Simulation summary

Q: What does r2SCAN give for the (101) surface of KU2S2F4 (I4/mmm)?
A: The work function is 3.58 eV.

Q: What does r2SCAN give for the (103) surface of AlIr2O6 (P42/mnm)?
A: The work function is 5.94 eV.

Q: What does r2SCAN give for the (0001) surface of Hg2Zr3C2 (No. 166)?
A: The work function is 3.99 eV.

Task: estimate the r2SCAN result for the (010) surface of InIr2LaN (No. 63).
Answer: work function 4.03 eV

Q: What does r2SCAN give for the (011) surface of IrY2LaN (No. 63)?
A: The work function is 3.04 eV.

Q: What does r2SCAN give for the (01-12) surface of CuPd4Ni (No. 164)?
A: The work function is 5.01 eV.

Task: estimate the r2SCAN result for the (021) surface of Mo3Ge2Si4 (No. 71).
Answer: work function 4.84 eV

Task: estimate the r2SCAN result for the (100) surface of Fe2Al2N (P-4m2).
Answer: work function 3.95 eV

Q: What does r2SCAN give for the (101) surface of Ti4C2O (No. 12)?
A: The work function is 3.29 eV.

Task: estimate the r²SCAN+rVV10 result for the (0001) surface of Sc7Pb2N6 (No. 194).
Answer: work function 4.55 eV

Q: What does r2SCAN give for the (0001) surface of InTa2C (No. 166)?
A: The work function is 4.04 eV.

Task: estimate the r2SCAN result for the (201) surface of Ni5Sc3B2 (No. 127).
Answer: work function 3.67 eV

Task: estimate the r2SCAN result for the (011) surface of Sc2Os (Pnma).
Answer: work function 3.06 eV

Q: What does r2SCAN give for the (110) surface of CuNi2Si (No. 123) (no spin)?
A: The work function is 4.76 eV.

Q: What does r2SCAN give for the (131) surface of Al3Nb2Sc (No. 65)?
A: The work function is 4.34 eV.

Q: What does r2SCAN give for the (101) surface of Ta5Ge3 (No. 140)?
A: The work function is 4.22 eV.

Task: estimate the r2SCAN result for the (101) surface of AlNi6V3 (No. 11).
Answer: work function 4.33 eV

Q: What does r2SCAN give for the (0001) surface of SrZr3C2N2 (R-3m)?
A: The work function is 2.68 eV.

Task: estimate the r2SCAN result for the (110) surface of GaAgZrSc (No. 216).
Answer: work function 3.98 eV

Task: estimate the r2SCAN result for the (211) surface of perovskite VSrO3.
Answer: work function 3.89 eV

Q: What does r2SCAN give for the (21-30) surface of ThGe (P63/mmc)?
A: The work function is 3.74 eV.

Q: What does r2SCAN give for the (10-10) surface of tantalum monocarbide (No. 194)?
A: The work function is 3.73 eV.
When TaC (Fm-3m) is measured, the work function is 3.93 eV (298 K).

Q: What does r2SCAN give for the (11-20) surface of Os2Re6HfScHo2 (No. 156)?
A: The work function is 4.04 eV.

Task: estimate the r2SCAN result for the (100) surface of Rh3Ni2Ta10 (No. 58) (no spin).
Answer: work function 4.41 eV